formula; space group; system; functional; remark; result
MnPt2Zn8; Immm; (010) surface, 7.0 Å film; r2SCAN+rVV10; not the ground state; surface formation energy 1.2 J/m²
Lu2PbCl2; #166; isolated sheet, 1L; HSE06+D3(BJ); doubtful: it includes the strain energy of another functional's geometry; heat of formation -1.4 eV atom⁻¹
Ni3GeSi2; -; (001) film, about 8 Å thick ({101} on the underlying tetragonal axes), with Pt for the outermost Ni; LDA; -; WF 5.2 eV
(110) full-Heusler ZrNi2Sn surface; -; film thickness 11.0 Å; LDA; doubtful: it includes the strain energy of another functional's geometry; surface formation energy 1.8 J/m²
(100) Cd2SnGeAs4 surface; #82; film thickness 9.0 Å; r²SCAN; -; "mean NN distance 2.525 Å; z_max − z_min of the slab's atomic positions 9.064 Å; shortest interatomic distance 2.437 Å"
La3PSe2; Immm; (001) surface, 19.2 Å film; LDA; doubtful: it includes the strain energy of another functional's geometry; surface formation energy 0.9 J/m²
TlSn2Br5; #69; antimony on the tin site (SbSn), 1-in-8 replacement; PBEsol; doubtful; substitutional energy 1.7 eV
tetragonal zircon BiVO4; -; rhenium on the vanadium site (Re(V)), 1-in-6 replacement; PBEsol; -; substitutional energy 5.0 eV
NbIr3; #221; -; LDA+SOC; -; DOS within ~0.4 eV of E_F 0.462 states/eV per atom
(101) Rb4SSe surface; #123; film thickness 4.5 Å; HISS; -; calculated bandgap energy 2.6 eV
MoPd2Ge3; Pmc21; -; r2SCAN+SOC; -; DOS within ~0.4 eV of E_F 0.293 states/eV per atom
IrAl5; #140; neutral aluminum interstitial (Al(i)), iridium-rich, 24 atoms/cell; PBEsol; -; formation energy E_f 1.8 eV